Simulation summary

Within B2GP-PLYP-D3(BJ)//ωB97X-D3(BJ), the gas-phase ion-pair formation e⁻ + HiPr-fmd → (CH3)2CHNHCHNC(CH3)2⁺ + H⁻ + e⁻ (parent molecule: N,N'-diisopropylformamidine) (remark: not checked against measurements) is found to have a thermodynamic energy threshold E_thr at 0 K of 8.23 eV.
SiHMe3 adsorbed on bare Si(100), with buckled dimers (p(2×2)) (undissociated, 0.85 molecules/nm²) was studied in ωB97M-V//r2SCAN+rVV10 (remark: the same calculation in r2SCAN+rVV10 missed its lab check), where its adsorption energy, negative when adsorption is favourable equals -0.95 eV.
wurtzite-type GaN with lithium substituted on 12.5% and silicon on 25% of the cation sites (stress-free, Ga30Si12Li6N48 SQS supercell, one configuration, monodomain) was studied in r²SCAN (remark: not checked against measurements), where its e33 equals 0.71 C/m2, its e31 equals -0.34 C/m2, its e15 equals -0.23 C/m2 and its effective piezoelectric stress coefficient e31,f of a clamped film equals -0.50 C/m2.
Within PBEsol, the band of the symmetric Hf-O stretch of O bonded to C and Hf (one mode per cell) at the reacting site after the step N-H* + Hf(OMe)4 → N-Hf(OMe)3* + MeOH on β-Si3N4(0001) with 6.0 NH2 and 6.0 NH per nm² (1.5 nm² cell) (remark: not checked against measurements; the product may have lower forms; less sure, as it couples to atoms that were held; rough, from few k-points) is found to have a sum of the two in-plane components of the infrared intensity per cell of 1.1 km/mol.
the EI fragmentation MoO2(NH2) + e⁻ → [NH2]⁺ + MoO2 + 2e⁻ (gas phase) was studied in CCSD(T)//ωB97X-D3(BJ) (remark: not checked against measurements; some of this molecule's thresholds have a large triples correction), where its thermodynamic energy threshold E_thr at 0 K equals 15.38 eV.
Within r2SCAN+rVV10, one NH3 molecule in a-SiO2 (most stable site in a single supercell, center 2.29 Å from the nearest unperturbed host atom, shortest guest–host distance d(H–O) = 1.88 Å, static) (remark: a learned potential made the glass) is found to have a 7th largest harmonic wavenumber of the guest species with the host immobilized of 780 cm-1, a 8th largest harmonic wavenumber of the guest species with the host immobilized of 760 cm-1, a 9th largest harmonic wavenumber of the guest species with the host immobilized of 390 cm-1, a 10th largest harmonic wavenumber of the guest species with the host immobilized of 320 cm-1, a 11th largest harmonic wavenumber of the guest species with the host immobilized of 280 cm-1 and a 12th largest harmonic wavenumber of the guest species with the host immobilized of 250 cm-1.
Within detailed balance with unit sticking on r2SCAN+rVV10//rev-vdW-DF2, SiI3OCH(CH3)2 adsorbed on Si-terminated C49-TiSi2(021) (axes a < c < b) (remark: the same calculation in rev-vdW-DF2 missed its lab check on binding energies) is found to have a log10 k_des (s⁻¹) at 200 °C of 11.2, a log10 k_des (s⁻¹) at 300 °C of 12.3 and a log10 k_des (s⁻¹) at 400 °C of 13.1.
Within r2SCAN+rVV10, a wurtzite-type Zn0.67Mg0.33O(0001) capacitor with N-terminated NbN(111) electrodes at zero bias (abrupt-interface single-domain slab with 8 cation planes, minority cations forming ordered zigzag chains, film lattice imposed in plane on NaCl-structure NbN, polarization directed toward higher plane numbers) (remark: not checked against measurements; an electrode reconstructed) is found to have a layer-resolved density of states at EF for cation layer 1 of 0.0018 per eV per cation, a layer-resolved density of states at EF for cation layer 2 of 8e-05 per eV per cation, a layer-resolved density of states at EF for cation layer 3 of 1.2e-05 per eV per cation, a layer-resolved density of states at EF for cation layer 4 of 3.7e-06 per eV per cation, a layer-resolved density of states at EF for cation layer 5 of 6.8e-06 per eV per cation and a layer-resolved density of states at EF for cation layer 6 of 6.1e-05 per eV per cation.
SiH2I2 on O-precovered W(110) (half monolayer, threefold hollows, 2×1 periodicity) (undissociated, 0.88 molecules/nm²) was studied in r2SCAN+rVV10 (remark: at best metastable, as a reacted form is lower in r2SCAN+rVV10), where its shortest I(adsorbate)-W(surface) bond length equals 3.14 Å, its largest change in I–Si bond distance upon adsorption equals 0.046 Å and its largest change in Si–H bond distance upon adsorption equals -0.003 Å.
Within r²SCAN, an In atom (with a share of the trapped electrons; neighbours O at 2.07, 2.22 and 2.39 Å; nearest metal Zn at 2.75 Å; 1.7 Å from the defect) at an O vacancy (charge 0; the missing O was bonded to 1 In, 2 Ga and 1 Zn; nearest metals In at 1.7 Å, Ga at 2.0 Å, Zn at 2.1 Å, Ga at 2.2 Å and In at 3.7 Å) in amorphous In-Ga-Zn oxide (In:Ga:Zn = 3:1:2) (remark: such values missed their lab check, which had only other elements; a learned potential made the glass; it may ionize in a larger cell) is found to have a ¹¹⁵In nuclear quadrupole coupling constant (C_Q) of -417 MHz and a quadrupolar asymmetry parameter ηQ of 0.51.
Within r²SCAN, a free-standing 0.47 nm diameter [111] nanowire of Au (space group Fm-3m) (7 atoms per repeat, 300 K, current along the wire) (remark: not checked against measurements; very sensitive to the Fermi level) is found to have a ballistic conductance of 1.95 G₀, an area-normalized ballistic conductance of 0.878 ×10¹⁵ S/m², a ballistic conductance per unit area normalised by its bulk value of 1.04 and a σ/σ_bulk (same constant τ) of 0.204.
Within PBE0-D3(BJ)//ωB97X-D3(BJ), the vapor-phase ligand metathesis of MoOF4 with Al(CH3)2Cl giving MoOClF3 and Al(CH3)2F (remark: not checked against measurements) is found to have a ΔHr(T = 298 K) of -4.1 kJ mol⁻¹.
One Ar atom in amorphous SiO2 with one OH group per six Si atoms (Si36O75H6 model) (bottleneck in one glass cell, ring composition 11 Si + 11 O, center-to-nearest-atom distance 1.51 Å in the unperturbed host, shortest contact r(Ar···H) = 2.49 Å) was studied in r2SCAN+rVV10 (remark: not checked against measurements; the glass is a bond-switching model), where its permeation barrier (highest point on the lowest-barrier path through the glass, relative to the free gas) equals 1.37 eV, its ETS − E_min for diffusion (TS: highest point of the easiest path through the glass, min: lowest-energy site) equals 1.62 eV and its ZPE correction to the permeation barrier equals 0.02 eV.
The initial uptake of Mo(C6H6)2 after the inhibitor (dimethylamino)trimethylsilane (100 Pa; a layer with a one-molecule gap in each cell wherever it stays) on bare Mo(110) versus amorphous Si3N4 with 4.3 NH2 and 4.3 NH per nm² (precursor at 10 Pa) was studied in transition-state theory on rev-vdW-DF2//r2SCAN+rVV10 (no better than guessing on published processes) (remark: this method missed its lab check on sticking probabilities; first steps on ideal surfaces, not a film's selectivity; one patch of a glass that a learned potential made; the limits are for a further step that takes 1 s or no time; the slab has a lower form; this approach missed its lab check on selectivity; uptake on Mo(110) may be too high; uptake on Si3N4 may be too low), where its lower bound on the uptake rate on Mo(110) relative to that on Si3N4 at 150 °C, as log10 equals 18.0, its lower bound on the uptake rate on Mo(110) relative to that on Si3N4 at 250 °C, as log10 equals 15.6, its lower bound on the uptake rate on Mo(110) relative to that on Si3N4 at 350 °C, as log10 equals 13.9, its upper bound of log_10(r_Mo(110)/r_Si3N4), r = uptake rate, at 150 °C equals 21.6, its upper bound of log_10(r_Mo(110)/r_Si3N4), r = uptake rate, at 250 °C equals 18.3 and its upper bound of log_10(r_Mo(110)/r_Si3N4), r = uptake rate, at 350 °C equals 16.0.
An O atom (bonded to 1 In, 1 Ga and 2 Zn at 1.85 to 2.27 Å) in amorphous 1:1:2 indium-gallium-zinc oxide (quenched sample no. 2, free of defects) was studied in LAK on r2SCAN geometries (remark: such values missed their lab check; a learned potential made the glass), where its ¹⁷O NMR quadrupolar coupling parameter C_Q equals 2.96 MHz.
Within rev-vdW-DF2, the CCHC(C)O* + O* → CCC(C)O* + OH* step on the (321) surface of Mo (remark: not checked against measurements) is found to have a reaction energy at infinite separation of the adsorbed species of 0.83 eV.
Within ωB97M-V/SMD//B3LYP-D4, the fourth intermediate in the aqueous cleavage of the Si-N bond of SiF3-NHSiH3 (a cluster model of silicon nitride) by water (helped by F⁻) (3 further explicit waters, etchant at 1 mol/L, associative path; at this point: adduct) is found to have a Wiberg bond index of the Si–N bond to the leaving group of 0.45, an IAO charge on the central Si atom of 1.99 e, a charge of the departing N atom in the intrinsic atomic orbital basis of -0.96 e and a Wiberg bond order of the new Si–O bond of 0.80.
the reaction Co(Me-amd)* → Co(CH3NC(CH3)NCH2)* + H* on Al/Co-terminated CoAl(110) (Me-amd: N,N'-dimethylacetamidinate) was studied in r2SCAN+rVV10//rev-vdW-DF2 (remark: this method puts whole depositions too far uphill; the energy of spin polarization is rev-vdW-DF2's; the program warned about an electronic state; the slab's lower magnetic state isn't used), where its reaction energy at infinite separation of the adsorbed species equals -0.90 eV.
the gas-phase reaction Al(OEt)3 → AlH(OEt)2 + MeCHO was studied in ωB97M(2)//PBE0-D3(BJ) (remark: not checked against measurements), where its 298 K reaction enthalpy equals 182.0 kJ mol⁻¹.
Within optB88-vdW//rev-vdW-DF2, AlB2-type hafnium diboride (remark: not checked against measurements) is found to have a Gibbs energy of formation, harmonic approximation, 200 °C of -0.977 eV per atom, a Gibbs energy of formation, harmonic approximation, 300 °C of -0.974 eV per atom and a Gibbs energy of formation, harmonic approximation, 400 °C of -0.970 eV per atom.
Within r2SCAN ΔSCF, an O atom (neighbours Zn at 2.02 Å (which has 4 O), Zn at 2.05 Å (4 O), Zn at 2.11 Å (4 O), In at 2.13 Å (5 O); 2.62 Å from the defect) at an O vacancy (charge 0; the missing O was bonded to 2 In, 1 Ga and 1 Zn; nearest metals In at 1.7 Å, Zn at 1.9 Å, In at 2.5 Å, Ga at 2.6 Å and Zn at 3.5 Å) in amorphous In-Ga-Zn oxide (In:Ga:Zn = 4:2:3) (remark: not checked against measurements; a learned potential made the glass; it may ionize in a larger cell) is found to have an O 1s XPS binding energy shift vs. the mean over O atoms in the defect-free film of -0.45 eV.
an isolated system of one neutral indium atom and one neutral tin atom (ΔE = E_pair − ΣE_atom, lowest electronic state identified) was studied in scalar-relativistic PBE0 (remark: not checked against measurements), where its V(r = 1.4 Å) equals 48.73 eV, its V(r = 1.5 Å) equals 31.75 eV, its V(r = 1.6 Å) equals 20.68 eV, its V(r = 1.8 Å) equals 8.433 eV, its V(r = 2 Å) equals 2.874 eV and its V(r = 2.2 Å) equals 0.157 eV.
An O atom (bonded to 4 Zn; 3.16 Å from the defect) at interstitial H (charge -1; as H on metal; nearest metals In at 1.8 Å, Zn at 2.3 Å, Zn at 2.7 Å, Zn at 2.9 Å and Zn at 3.0 Å) in amorphous In-Zn-O with In:Zn = 1:1 was studied in HSE06 on r2SCAN geometries (remark: such values missed their lab check; a learned potential made the glass; usually not the lowest form at this charge; includes a lasting rearrangement of the glass), where its ¹⁷O NMR quadrupolar coupling parameter C_Q equals -1.89 MHz.
La_Al in the TaN(001)/a-Al2O3/TaN(001) stack with 4.8 excess O per nm² (site 2.6 Å from the electrode's outer plane (interface 1), 4 O neighbours, 8.0×10¹³ /cm²) was studied in LAK (remark: one site in one model), where its number of electrons transferred from the defect to the electrode (Bader) equals 0.05 and its qB(La), the net Bader charge equals 2.14 e.
The reaction O-[C3H9Si]* + MoCl5 → O-MoCl4* + [C3H9Si]Cl at a full inhibitor layer of (dimethylamino)trimethylsilane (bound by SiMe3(NMe2) + H* → SiC3H9* + C2H7N; 2.7 per nm²) on amorphous WO3 with 4.1 × 10¹⁴ OH/cm² (model of W native oxide) (lateral cell area 1.46 nm², under 10 Pa of gas) was studied in transition-state theory on r2SCAN+rVV10 (remark: not checked against measurements; a surface atom is drawn up, over an unknown barrier; an unconfirmed saddle; one patch of a glass that a learned potential made; with estimated vibrations), where its lg(r_net / s⁻¹) per site, competing pathways excluded, T = 250 °C equals -20.6, its lg(r_net / s⁻¹) per site, competing pathways excluded, T = 400 °C equals -16.3 and its lg(r_net / s⁻¹) per site, competing pathways excluded, T = 550 °C equals -13.6.
Within r²SCAN, a Zn atom (with a share of the trapped electrons; neighbours O at 1.98, 2.01 and 2.08 Å; nearest metal Ga at 2.50 Å; 1.42 Å from the defect) at an O vacancy holding one H (charge -1; as H on metal; the missing O was bonded to 2 Ga and 1 Zn; nearest metals Zn at 1.4 Å, Ga at 1.4 Å, Ga at 2.0 Å, Zn at 3.4 Å and Zn at 3.7 Å) in a-InGaZnO4 (cooling rate 3 K/ps) (remark: such values missed their lab check; a learned potential made the glass; it may ionize in a larger cell; metals trap two of the electrons, and in HSE06 such forms are almost never as stable as charge +1) is found to have a ⁶⁷Zn quadrupole coupling C_Q (eQV_zz/h) of -13.3 MHz and a quadrupolar asymmetry parameter ηQ of 0.22.
a free-standing α-Al2O3(10-10) slab (corundum, R-3c) with 12 cation layers (indices based on a 4.8 × 4.8 × 13.0 Å unit cell, bare surfaces) was studied in r2SCAN+rVV10 (remark: not checked against measurements), where its average bond length of 2-fold coordinated surface O equals 1.76 Å, its ⟨q_Bader⟩ of surface O_2c equals -1.63 e, its average bond length of 3-fold coordinated surface O equals 1.88 Å and its ⟨q_Bader⟩ of surface O_3c equals -1.66 e.
Within CCSD(T)//ωB97X-D3(BJ), gaseous GeCl3I (name: trichloroiodogermane) (remark: not checked against measurements; probably a little low, as the bonds to iodine come out too short) is found to have an EA_v of 0.98 eV and an anion VDE of 3.27 eV.
the hydrated C3H4O3²⁻ ion in solution (singlet; ligand, in any protonation state: L-lactate) was studied in B3LYP-D4/C-PCM with 12 explicit outer waters, where its average number of H-bonds donated to outer-shell waters equals 0.0 and its mean number of hydrogen bonds donated to the solute by outer-shell water molecules equals 7.
Within r2SCAN+rVV10, initially bare MgO(100), after adsorbing 0.7 HCl per nm² (1.41 nm² cell) is found to have a highest occupied state of the slab's upper half relative to the vacuum level of -6.33 eV and an E_CBM − E_vac for the slab's top half of -1.63 eV.
the dissociation of adsorbed CH2NH2 into adsorbed CH2 and NH2 on the Al-terminated Al3Ta(110) surface was studied in rev-vdW-DF2 (remark: not checked against measurements), where its reaction energy at infinite separation of the adsorbed species equals -0.66 eV.
Within RPBE//rev-vdW-DF2, the H-transfer step from adsorbed CCHCH2CHCCH2CH2CO to the Ir(111) surface, CCHCH2CHCCH2CH2CO* → CCHCH2CHCCHCH2CO* + H* is found to have an Ea from the adsorbed reactant of 1.08 eV.